Computed values

InLaCa2S4 (Imma, No. 74), Imma order with 62% unlike pairs; r2SCAN+rVV10 (remark: doubtful: it includes the strain energy of another functional's geometry); total energy with respect to the P2/m-ordered phase: 7.825 meV atom⁻¹
BiTe (F-43m, No. 216); r2SCAN; electronic density of states near the Fermi level (within about 0.4 eV): 0.817 states/eV per atom; E − E_rocksalt: 297.7 meV atom⁻¹
Y6CSb2S3 (C2/m, No. 12); vdW-DF-C09; electronic density of states near the Fermi level (within about 0.4 eV): 0.309 states/eV per atom
GaYI2Cl2 (P-1, No. 2), +2% biaxial strain in the (001) plane; r2SCAN (remark: doubtful); electron effective mass m*: 1.34 mₑ